Computed values

| compound | space group | system | theory | bulk modulus K [GPa] |
|---|---|---|---|---|
| orthorhombic MgCd<sub>3</sub>SeTe<sub>3</sub> | #25 | - | optPBE-vdW | 37 |
| cubic Ti<sub>6</sub>Al<sub>2</sub>C | #225 | - | MACE-MPA-0 (machine-learned potential) | 145 |
| orthorhombic LaAgZnAl<sub>2</sub> | #44 | - | DFT (PBEsol) | 82 |
| LaLuO3 | P-6m2 | - | DFT (PBEsol) | 110 |
| tetragonal MgAg<sub>2</sub>GeS<sub>4</sub> | #82 | - | DFT (PBEsol) | 65 |
| monoclinic Cd<sub>3</sub>Hg<sub>3</sub>Se<sub>2</sub>TeS<sub>3</sub> | #8 | - | DFT (PBEsol) | 53 |
| rhombohedral YSc<sub>2</sub>AlN<sub>4</sub> | #160 | - | DFT (PBEsol) | 205 |
| tetragonal Li<sub>2</sub>MgZnAs<sub>2</sub> | #115 | 1 + 1 superlattice | PET-OMat-S (machine-learned potential) | 51 |
| tetragonal ZrRuZn<sub>2</sub> | #123 | - | DFT (PBEsol) | 151 |
| monoclinic CdHg<sub>4</sub>Se<sub>2</sub>STe<sub>2</sub> | #8 | - | SevenNet-l3i5 (machine-learned potential) | 39 |
| hexagonal Hf<sub>2</sub>V<sub>3</sub>NbN<sub>6</sub> | #187 | - | PET-OMAD-S (machine-learned potential) | 285 |
| monoclinic Ca<sub>2</sub>Zn<sub>3</sub>Al | #8 | - | DFT (PBEsol) | 52 |